r²SCAN+rVV10 shifted to the HSE06 gap run on C4H9NO2S (space group P-1) finished: static refractive index n(0) = 1.68, high-frequency dielectric constant = 2.83, n at 589 nm = 1.70, Δn (long-wavelength limit) = 0.136, birefringence Δn at 589 nm = 0.145, Abbe number Vd = 51
r²SCAN+rVV10 shifted to the HSE06 gap run on AcMgGeBr (space group R-3m) finished: static refractive index n(0) = 3.02, high-frequency dielectric constant = 9.14, n at 589 nm = 4.08, Δn (long-wavelength limit) = 0.185, birefringence Δn at 589 nm = 0.297, direct absorption edge (α = 1 μm⁻¹) = 1.56 eV
r²SCAN+rVV10 shifted to the HSE06 gap run on Rb2YbCdAs2 (space group P-4m2) finished: static refractive index n(0) = 2.80, high-frequency dielectric constant = 7.85, n at 589 nm = 2.48, Δn (long-wavelength limit) = 0.201, birefringence Δn at 589 nm = 0.065, direct absorption edge (α = 1 μm⁻¹) = 1.03 eV
r²SCAN+rVV10 shifted to the HSE06 gap run on C6H17BClN (space group P21) finished: static refractive index n(0) = 1.61, high-frequency dielectric constant = 2.59, n at 589 nm = 1.62, Δn (long-wavelength limit) = 0.037, birefringence Δn at 589 nm = 0.039, Abbe number Vd = 68
r²SCAN shifted to the HSE06 gap run on PbGe(PO4)2 (space group C2/m) finished: static refractive index n(0) = 1.78, high-frequency dielectric constant = 3.15, n at 589 nm = 1.80, Δn (long-wavelength limit) = 0.047, birefringence Δn at 589 nm = 0.048, Abbe number Vd = 52
r²SCAN shifted to the HSE06 gap run on Tl2SrV2O7 (space group R32) finished: static refractive index n(0) = 2.06, high-frequency dielectric constant = 4.25, n at 589 nm = 2.14, Δn (long-wavelength limit) = 0.167, birefringence Δn at 589 nm = 0.191, Abbe number Vd = 18
r²SCAN shifted to the HSE06 gap + spin-orbit coupling run on LaHPo (space group P-6m2) finished: static refractive index n(0) = 3.05, high-frequency dielectric constant = 9.33, n at 589 nm = 3.74, Δn (long-wavelength limit) = 0.196, birefringence Δn at 589 nm = 0.201, direct absorption edge (α = 1 μm⁻¹) = 2.06 eV
r²SCAN shifted to the HSE06 gap run on BiTa3O9 (space group P21/m) finished: static refractive index n(0) = 2.26, high-frequency dielectric constant = 5.10, n at 589 nm = 2.33, Δn (long-wavelength limit) = 0.109, birefringence Δn at 589 nm = 0.118, Abbe number Vd = 24
r²SCAN+rVV10 shifted to the HSE06 gap run on C9H9NNaO7PS (space group P-1) finished: static refractive index n(0) = 1.76, high-frequency dielectric constant = 3.09, n at 589 nm = 1.84, Δn (long-wavelength limit) = 0.291, birefringence Δn at 589 nm = 0.407, Abbe number Vd = 7.9
r²SCAN shifted to the HSE06 gap run on CsReF6 (space group R-3) finished: static refractive index n(0) = 1.57, high-frequency dielectric constant = 2.47, n at 589 nm = 1.29, Δn (long-wavelength limit) = 0.048, birefringence Δn at 589 nm = 0.369, direct absorption edge (α = 1 μm⁻¹) = 2.01 eV
r²SCAN shifted to the HSE06 gap run on NaPbCuS2 (space group P2/c) finished: static refractive index n(0) = 2.48, high-frequency dielectric constant = 6.15, n at 589 nm = 2.68, Δn (long-wavelength limit) = 0.105, birefringence Δn at 589 nm = 0.126, direct absorption edge (α = 1 μm⁻¹) = 2.83 eV
r²SCAN+U shifted to the HSE06 gap run on Rb3AgNi2F9 (space group C2/m) finished: static refractive index n(0) = 1.75, high-frequency dielectric constant = 3.06, n at 589 nm = 2.04, Δn (long-wavelength limit) = 0.219, birefringence Δn at 589 nm = 0.462, direct absorption edge (α = 1 μm⁻¹) = 1.96 eV
r²SCAN+rVV10 shifted to the HSE06 gap run on C5H7FO4 (space group P21/c) finished: static refractive index n(0) = 1.57, high-frequency dielectric constant = 2.47, n at 589 nm = 1.59, Δn (long-wavelength limit) = 0.108, birefringence Δn at 589 nm = 0.113, Abbe number Vd = 63
r²SCAN shifted to the HSE06 gap run on Cu3MgV4O14 (space group P1) finished: static refractive index n(0) = 2.02, high-frequency dielectric constant = 4.08, n at 589 nm = 2.09, Δn (long-wavelength limit) = 0.199, birefringence Δn at 589 nm = 0.225, Abbe number Vd = 20
r²SCAN+U shifted to the HSE06 gap run on Li2MnCrO4 (space group C2/c) finished: static refractive index n(0) = 2.05, high-frequency dielectric constant = 4.21, n at 589 nm = 2.11, Δn (long-wavelength limit) = 0.152, birefringence Δn at 589 nm = 0.169, Abbe number Vd = 22
r²SCAN+rVV10 shifted to the HSE06 gap run on GeTeSe (space group P1) finished: static refractive index n(0) = 3.48, high-frequency dielectric constant = 12.1, n at 589 nm = 3.71, Δn (long-wavelength limit) = 0.472, birefringence Δn at 589 nm = 1.317, direct absorption edge (α = 1 μm⁻¹) = 0.78 eV
r²SCAN shifted to the HSE06 gap run on Cu6TaNbS8 (space group P-4m2) finished: static refractive index n(0) = 2.51, high-frequency dielectric constant = 6.31, n at 589 nm = 2.70, Δn (long-wavelength limit) = 0.000, birefringence Δn at 589 nm = 0.000, direct absorption edge (α = 1 μm⁻¹) = 3.19 eV
r²SCAN+U shifted to the HSE06 gap run on Rb2LiCrO4 (space group Fddd) finished: static refractive index n(0) = 1.71, high-frequency dielectric constant = 2.92, n at 589 nm = 1.75, Δn (long-wavelength limit) = 0.042, birefringence Δn at 589 nm = 0.022, direct absorption edge (α = 1 μm⁻¹) = 2.54 eV
r²SCAN+rVV10 shifted to the HSE06 gap run on CsZnCmS3 (space group Cmcm) finished: static refractive index n(0) = 2.20, high-frequency dielectric constant = 4.85, n at 589 nm = 2.30, Δn (long-wavelength limit) = 0.118, birefringence Δn at 589 nm = 0.144, Abbe number Vd = 17
r²SCAN+U+rVV10 shifted to the HSE06 gap run on MoCl5 (space group P-1) finished: static refractive index n(0) = 2.39, high-frequency dielectric constant = 5.73, n at 589 nm = 2.72, Δn (long-wavelength limit) = 0.343, birefringence Δn at 589 nm = 0.810, direct absorption edge (α = 1 μm⁻¹) = 1.41 eV
r²SCAN shifted to the HSE06 gap run on PdAuF6 (space group P21/c) finished: static refractive index n(0) = 2.24, high-frequency dielectric constant = 5.01, n at 589 nm = 2.82, Δn (long-wavelength limit) = 0.228, birefringence Δn at 589 nm = 0.701, direct absorption edge (α = 1 μm⁻¹) = 2.30 eV
r²SCAN+rVV10 shifted to the HSE06 gap run on C7H9N2O4P (space group P-1) finished: static refractive index n(0) = 1.71, high-frequency dielectric constant = 2.94, n at 589 nm = 1.75, Δn (long-wavelength limit) = 0.385, birefringence Δn at 589 nm = 0.434, Abbe number Vd = 25
r²SCAN+rVV10 shifted to the HSE06 gap run on GaAsS4 (space group P21/c) finished: static refractive index n(0) = 2.33, high-frequency dielectric constant = 5.44, n at 589 nm = 2.45, Δn (long-wavelength limit) = 0.146, birefringence Δn at 589 nm = 0.170, Abbe number Vd = 14
r²SCAN shifted to the HSE06 gap run on Ra2CuO3 (space group Immm) finished: static refractive index n(0) = 2.29, high-frequency dielectric constant = 5.24, n at 589 nm = 2.58, Δn (long-wavelength limit) = 0.800, birefringence Δn at 589 nm = 1.378, direct absorption edge (α = 1 μm⁻¹) = 2.92 eV
r²SCAN+rVV10 shifted to the HSE06 gap run on anti-Ruddlesden-Popper Sr4Sb2O (space group I4/mmm) finished: static refractive index n(0) = 2.69, high-frequency dielectric constant = 7.24, n at 589 nm = 3.14, Δn (long-wavelength limit) = 0.081, birefringence Δn at 589 nm = 0.103, direct absorption edge (α = 1 μm⁻¹) = 1.70 eV
r²SCAN+U shifted to the HSE06 gap run on SrVSi2O6 (space group C2/c) finished: static refractive index n(0) = 1.74, high-frequency dielectric constant = 3.04, n at 589 nm = 1.76, Δn (long-wavelength limit) = 0.030, birefringence Δn at 589 nm = 0.032, Abbe number Vd = 53
r²SCAN shifted to the HSE06 gap run on NaAgHfF6 (space group P-31c) finished: static refractive index n(0) = 1.48, high-frequency dielectric constant = 2.19, n at 589 nm = 1.49, Δn (long-wavelength limit) = 0.016, birefringence Δn at 589 nm = 0.016, Abbe number Vd = 74
r²SCAN+U shifted to the HSE06 gap run on Ni5(SeO3)4Cl2 (space group P-1) finished: static refractive index n(0) = 1.90, high-frequency dielectric constant = 3.59, n at 589 nm = 1.94, Δn (long-wavelength limit) = 0.059, birefringence Δn at 589 nm = 0.064, Abbe number Vd = 31
r²SCAN shifted to the HSE06 gap + spin-orbit coupling run on K5IBr4 (space group I4/mmm) finished: static refractive index n(0) = 1.64, high-frequency dielectric constant = 2.68, n at 589 nm = 1.66, Δn (long-wavelength limit) = 0.001, birefringence Δn at 589 nm = 0.001, Abbe number Vd = 34
r²SCAN+rVV10 shifted to the HSE06 gap run on C20H14SSe (space group P-1) finished: static refractive index n(0) = 1.88, high-frequency dielectric constant = 3.55, n at 589 nm = 1.94, Δn (long-wavelength limit) = 0.159, birefringence Δn at 589 nm = 0.169, Abbe number Vd = 23
r²SCAN+U shifted to the HSE06 gap run on FeCmTeO6 (space group P-31c) finished: static refractive index n(0) = 1.99, high-frequency dielectric constant = 3.98, n at 589 nm = 2.04, Δn (long-wavelength limit) = 0.054, birefringence Δn at 589 nm = 0.061, Abbe number Vd = 26
r²SCAN+rVV10 shifted to the HSE06 gap run on Zn2PdCl6 (space group C2/c) finished: static refractive index n(0) = 1.89, high-frequency dielectric constant = 3.59, n at 589 nm = 1.95, Δn (long-wavelength limit) = 0.227, birefringence Δn at 589 nm = 0.270, Abbe number Vd = 21